hexagonal Co₁₀CuPd (P6̄m2), SL with (m, n) = (1, 1)
functional: mBEEF
computed band gap: 0.00 eV

monoclinic MnPtSe₄ (C2/m)
functional: r²SCAN+rVV10
computed band gap: 0.00 eV

monoclinic Y₂SeSF₂ (P2/m), SL with (m, n) = (1, 1)
functional: DFT-HSE06
computed band gap: 3.50 eV

tetragonal MoPd₂ (I4/mmm)
functional: HSE03
computed band gap: 0.00 eV

hexagonal TaN (P6₃/mmc)
functional: r²SCAN+rVV10
computed band gap: 0.00 eV
expt.: TaN (ε, hexagonal B35): band gap 0 eV (a metal, no gap)

SrCuGe2 (Cmcm)
functional: DFT-PBEsol
computed band gap: 0.00 eV

rock salt NbC (Fm3̄m)
functional: PBEsol+DMFT
computed band gap: 0.00 eV
expt.: band gap 0 eV (NaCl type, a metal, no gap)

orthorhombic Sr₂LiCuP₂ (Pmm2), SL with (m, n) = (1, 1)
functional: DFT-HSE06
computed band gap: 0.57 eV